| formula | space group | system | method | result |
|---|---|---|---|---|
| Ca2SrBaSb2O | Imm2, #44 | - | HSE | compression modulus 38 GPa |
| FeGe2 (iron digermanide) | P42/mnm, #136 | neutral C_{i}, supercell of 24 atoms, under germanium-rich conditions | GGA-PBEsol | E_f 2.86 eV |
| ZnAg4Ca5(101) surface | P4/mmm, #123 | 7.2 Å thick film | r²SCAN | mean nearest-neighbour (NN) spacing 2.951 Å; slab thickness d between the centres of the outermost atoms 6.120 Å; shortest interatomic contact 2.488 Å |
| Pt8Zr(100) surface | I4/mmm, #139 | 8.4 Å thick film | HSE | calculated bandgap energy 0.00 eV |